Crystal	Symmetry	Method	Lightness (L*)	CIE a*	b* coordinate in CIELAB colour space	C* (CIELAB color)
Ag2ZnSn	P4/mmm	r2SCAN	86	2	-3	4